r²SCAN+U run on Ba2MnTiO6 in Fm-3m, no. 225 finished: bulk modulus B0 = 176 GPa
Boltzmann equation in the hybrid HSE06, with Sn's mass set to 47.9 run on Ca2MnSnO6 in P21/c, no. 14, temperature: 300, mass of: Sn, mass: 47.9 finished: mean relative phonon linewidth at 300 K (BTE, HSE06, one element's mass changed) = 1.68 %, proportion of lattice thermal conductivity due to interband phonon tunnelling at 300 K (Boltzmann transport, HSE06, modified mass for one element) = 9.39 %, proportion of heat-carrying phonon scattering due to 4-phonon interactions at 300 K (Peierls-Boltzmann equation, HSE06 hybrid functional, one element assigned a different mass) = 9.9 %, median mean free path for heat conduction at 300 K from the phonon Boltzmann equation with HSE06 and a modified mass for one element = 32.8 nm
r²SCAN+rVV10 run on Mn8Ge in Fmmm, no. 69 finished: mass per unit volume = 6.83 g/cm³, energy relative to competing phases = 28 meV atom⁻¹, atomization energy per atom = 3.58 eV atom⁻¹, total DOS at the Fermi energy = 0.67 per eV per atom
r2SCAN meta-GGA run on Mg4CuIn in C2/c, (110) surface finished: surface energy σ = 0.69 J m-2
HSE06, of the electrons alone, at long wavelengths run on BaCa2(CO3)2F2 in Cmcm finished: birefringence = 0.103, refractive index n = 1.570 [expt.: refractive index 1.614 (podlesnoite, at 589 nm, greatest principal value)]
r2SCAN meta-GGA run on Ba2InOsO6 in Fm-3m, no. 225 finished: saturation magnetization = 0.00 T, E(lowest non-FM order) − E(FM) = -33 meV per magnetic atom
r2SCAN meta-GGA run on Li6Mg3Ga in P21/m, no. 11 finished: volume per atom = 18.7 Å3/atom
DD-RSH-CAM with spin-orbit coupling run on HgBeS2 in I-42d, no. 122 finished: computed excess of the smallest direct bandgap over the fundamental bandgap at the DD-RSH-CAM level = 0.00 eV